DFT results

r2SCAN predicts that Mg3WN4 in No. 31 has a mass density of 5.05 g/cm3, a ΔE vs. competing phases of -153 meV/atom and a cohesive energy of the solid of 5.11 eV per atom.
r2SCAN gives Ti2GeC MAX phase a mass density of 5.63 g/cm3, a cohesive energy of the solid of 6.10 eV per atom and a Fermi-level density of states of 0.392 per eV per atom. Experimentally, it has a density of 5.68 g/cm³ (theoretical density from lattice parameters).
r2SCAN gives Mn2Si3 in No. 116 a mass density of 5.16 g/cm3, a ΔE vs. competing phases of 155 meV/atom, a cohesive energy of the solid of 4.22 eV per atom and a Fermi-level density of states of 0.14 per eV per atom.
r2SCAN predicts that Gd8W7Mo5O48 in P1 has a mass density of 4.03 g/cm3, a ΔE vs. competing phases of 31 meV/atom and a cohesive energy of the solid of 6.46 eV per atom.
PBEsol predicts that Zr5BSb3 in P63/mcm has a mass density of 7.89 g/cm3, a ΔE vs. competing phases of -14 meV/atom and a Fermi-level density of states of 0.35 per eV per atom.
r2SCAN gives Hf3Al7Si2 in No. 119 a mass density of 6.62 g/cm3, a ΔE vs. competing phases of 22 meV/atom, a cohesive energy of the solid of 4.88 eV per atom and a Fermi-level density of states of 0.15 per eV per atom.
r2SCAN predicts that K2HgZn2GeTe6 in No. 15 has a mass density of 4.96 g/cm3, a ΔE vs. competing phases of 19 meV/atom and a cohesive energy of the solid of 2.48 eV per atom.
r2SCAN+rVV10 predicts that Na2Sn2S3 in No. 8 has a mass density of 3.56 g/cm3, a ΔE vs. competing phases of 10 meV/atom and a cohesive energy of the solid of 3.53 eV per atom.
rev-vdW-DF2 gives Sb2O2ClF in P-1 a mass density of 4.74 g/cm3 and a ΔE vs. competing phases of 20 meV/atom.
r2SCAN gives La2(SO4)(SeO3)2 in No. 15 a mass density of 4.81 g/cm3, a ΔE vs. competing phases of 16 meV/atom and a cohesive energy of the solid of 5.11 eV per atom.
r2SCAN predicts that TiAu4 in No. 87 has a mass density of 16.34 g/cm3, a ΔE vs. competing phases of -15 meV/atom and a Fermi-level density of states of 0.38 per eV per atom.
r2SCAN+U predicts that LaCuO3 in R-3c has a mass density of 7.21 g/cm3 and a ΔE vs. competing phases of 14 meV/atom.
r2SCAN+rVV10 predicts that beta-brass (CuZn) has a mass density of 8.72 g/cm3, a ΔE vs. competing phases of 2 meV/atom, a cohesive energy of the solid of 3.02 eV per atom and a Fermi-level density of states of 0.23 per eV per atom. Measurements on it find a density of 8.32 g/cm³ (zhanghengite, calculated from X-ray cell).
r2SCAN gives Gd2Si2O7 in P21/c a mass density of 6.14 g/cm3, a ΔE vs. competing phases of 12 meV/atom and a cohesive energy of the solid of 6.82 eV per atom. As measured, Gd2Si2O7 (phase not stated) has a density of 5.34 g/cm³.
r2SCAN+rVV10 gives LiSrGa2AlN4 in No. 84 a mass density of 4.91 g/cm3, a ΔE vs. competing phases of 16 meV/atom and a cohesive energy of the solid of 4.58 eV per atom.
r2SCAN predicts that Mg4CuAg3Sb4 in No. 120 has a mass density of 6.19 g/cm3, a ΔE vs. competing phases of 40 meV/atom and a cohesive energy of the solid of 2.72 eV per atom.
r2SCAN predicts that BaCaSn2Te2O12 in No. 149 has a mass density of 5.44 g/cm3, a ΔE vs. competing phases of 0 meV/atom and a cohesive energy of the solid of 4.68 eV per atom.
r2SCAN predicts that Zr2TiAu4 in I4mm has a mass density of 12.97 g/cm3, a cohesive energy of the solid of 4.82 eV per atom and a Fermi-level density of states of 0.501 per eV per atom.
r2SCAN gives Ti3RuOs2 in No. 164 a mass density of 11.90 g/cm3, a ΔE vs. competing phases of 1 meV/atom, a cohesive energy of the solid of 6.88 eV per atom and a Fermi-level density of states of 0.19 per eV per atom.
r2SCAN predicts that LiAg3In4Te8 in No. 81 has a mass density of 5.54 g/cm3, a ΔE vs. competing phases of 0 meV/atom and a cohesive energy of the solid of 2.85 eV per atom.
r2SCAN predicts that NiSc4N3 in No. 129 has a mass density of 4.64 g/cm3, a ΔE vs. competing phases of 59 meV/atom, a cohesive energy of the solid of 6.07 eV per atom and a Fermi-level density of states of 0.30 per eV per atom.
PBEsol predicts that K7CN2 in No. 12 has a mass density of 1.12 g/cm3, a ΔE vs. competing phases of 33 meV/atom and a Fermi-level density of states of 0.41 per eV per atom.
r2SCAN gives Cu3Ge in No. 185 a mass density of 8.48 g/cm3, a ΔE vs. competing phases of 38 meV/atom, a cohesive energy of the solid of 3.85 eV per atom and a Fermi-level density of states of 0.23 per eV per atom.
r2SCAN+rVV10 predicts that Mg2PdAgGeSb in No. 24 has a mass density of 6.26 g/cm3, a ΔE vs. competing phases of 84 meV/atom, a cohesive energy of the solid of 3.35 eV per atom and a Fermi-level density of states of 0.36 per eV per atom.